Simulation summary

Task: estimate the r²SCAN result for Al$_{5}$GaCo$_{6}$ (space group Cmmm) (under biaxial strain of +0.5% in the (001) plane).
Answer: volume 11.4 Å³/atom

Task: estimate the r²SCAN result for Ni$_{2}$PdB (space group Cmcm) (under biaxial strain of +0.5% in the (001) plane).
Answer: volume 10.3 Å³/atom

Task: estimate the r²SCAN result for TiZr$_{4}$LiGe$_{4}$ (space group P4/m).
Answer: volume 18.4 Å³/atom

Q: What does HSE06 give for BaCsTeF (space group P4/nmm)?
A: The volume is 34.5 Å³/atom.

Task: estimate the PET-OMat-S (machine-learned potential) result for Mn$_{4}$Pt$_{7}$ (space group P$\bar{1}$) (remark: not the ground state).
Answer: volume 15.1 Å³/atom

Q: What does MS-PBEl give for MoZr$_{4}$N$_{4}$ (space group I4/m)?
A: The volume is 12.8 Å³/atom.

Q: What does GAM give for V$_{2}$BiInO$_{8}$ (space group I$\bar{4}$)?
A: The volume is 12.5 Å³/atom.

Q: What does r²SCAN give for V$_{2}$CrCN$_{2}$ (space group Fmmm) (under biaxial strain of -1% in the (001) plane) (remark: doubtful)?
A: The volume is 8.7 Å³/atom.

Task: estimate the PET-OMat-S (machine-learned potential) result for SnIn$_{4}$Au$_{2}$ (space group I4mm).
Answer: volume 24.6 Å³/atom

Task: estimate the HSE06 result for TiSrH$_{4}$ (space group R$\bar{3}$m) (under 2 GPa).
Answer: volume 10.3 Å³/atom

Q: What does PBEsol give for Y$_{5}$CsS$_{8}$ (space group C2/m)?
A: The volume is 26.4 Å³/atom.

Task: estimate the PET-MAD-S 1.6 (machine-learned potential) result for Ir$_{2}$Ti (space group Pnma).
Answer: volume 14.6 Å³/atom

Q: What does r²SCAN give for Zn$_{2}$Pt$_{4}$Sc$_{3}$ (space group C2/m)?
A: The volume is 16.9 Å³/atom.

Task: estimate the PBEsol result for Pb$_{2}$ZnMg$_{3}$S$_{4}$Se$_{2}$ (space group P1) (under biaxial strain of -1.5% in the (001) plane).
Answer: volume 25.7 Å³/atom

Task: estimate the r²SCAN result for Pt$_{5}$IrMo$_{2}$ (space group Amm2) (under biaxial strain of -2% in the (001) plane).
Answer: volume 14.8 Å³/atom

Task: estimate the rev-vdW-DF2 result for Ga5Al3Se5S3 (space group P3m1) (+0.75% uniaxial strain along [1-100]).
Answer: volume 23.9 Å³/atom